Calculated properties

P21/m HfTe3(001) on Fm-3m LaSe(100) by r²SCAN+rVV10 → ideal work of separation 1.18 J/m2, shortest nearest-neighbor distance across the interface 3.19 Å, Φ(HfTe3) − Φ(LaSe) 2.73 eV
Pm-3m CsBr(110) on I41/amd HfSiO4(100) by r²SCAN+rVV10 → ideal work of separation 0.657 J/m2, shortest nearest-neighbor distance across the interface 2.73 Å, potential step due to the interface dipole -1.95 eV